Computed values

the Ag2HgBr4 (111) surface (No. 65) was studied in r²SCAN+rVV10, where its E_surf equals 0.27 J/m^2.
Within DFT (r2SCAN), the LiSnSb (100) surface (No. 129) is found to have an E_surf of 0.35 J/m^2.